Calculated properties

BeZn2Te3 [P3m1], (11-20) surface, 6.3 Å film
functional: DFT (PBEsol)
electron affinity (EA): 3.98 eV

PuCl₃ (plutonium chloride) [P6₃/m, No. 176], point defect Heᵢ×, 24-atom cell
functional: LDA+U
total spin moment ms of the cell: 30 Bohr magnetons
highest spin magnetic moment among all atomic sites: 4.722 Bohr magnetons

intermetallic InBi [Cmce, No. 64]
functional: DFT (PBEsol)
density of states within about 0.4 eV of the Fermi energy: 0.577 states/eV per atom

ordered Hf₀.₂₅Ti₀.₇₅Zn₂ [P3m1, No. 156]
functional: PBEsol+DMFT
largest screened d-shell local moment in the paramagnetic phase: 0.940 Bohr magnetons
largest instantaneous d-shell magnetic moment: 1.908 Bohr magnetons

Hf₂TiPt₂Ni₂As₄ [Pm, No. 6], point defect Pd_Ni (9-fold site), 1 in 6
functional: DFT (r2SCAN)
lattice parameter along the a axis: 6.421 Å
b-axis lattice constant: 3.841 Å
lattice parameter c: 7.422 Å
avg. dopant–NN distance (9 neighbors): 2.667 Å
ΔV_atom/V_atom: 0.957 %

(110) intermetallic La₂Ni surface [C2/m, No. 12], 7.0 Å film
functional: DFT (r2SCAN)
density of states within about 0.2 eV of the Fermi energy: 1.313 states/eV per atom

SrNiF6 [R-3m], (11-20) surface, 10.7 Å film
functional: DFT (r2SCAN)
VBM depth below vacuum: 9.32 eV

LaFe2AsN [Cmcm]
functional: DFT (PBEsol)
volume per atom: 14.0 A^3/atom